First-principles data

At the LDA (VWN) level, SnMgS2 in #99 shows a calculated direct band gap of 1.109 eV.

At the r2SCAN+rVV10 level, Sc2InAl2N5 in Immm (at 3 GPa) shows a calculated direct band gap of 2.036 eV.

At the PBE+D3(BJ) level, GaAlP2 in #156 (remark: without LO-TO splitting) shows a maximum zone-center phonon frequency (no LO-TO splitting) of 446 cm-1.

At the PET-MAD-S 1.6 (machine-learned potential) level, Sc2InN3 in #164 shows a volume of 12 Å³ per atom.

According to r²SCAN, ZrSiC2 in P3m1 (remark: doubtful) has a CBM effective mass of 0.56 m₀.

At the GGA-PBE level, Pd3Sb in #82 shows a density of electronic states g(E) within roughly 0.4 eV on either side of the Fermi level of 0.383 states/eV per atom.

According to GGA-PBE, Hf2ZrSnSe8 in #160 has a heat of formation of -0.8 eV atom⁻¹.

At the PBE+D3(BJ) level, HfTe2 in P-3m1 (at 2 GPa) shows a resistivity–mean free path product in the basal plane of 20.75 10⁻¹⁶ Ω m² and a ρλ along the c-axis of 64.16 10⁻¹⁶ Ω m².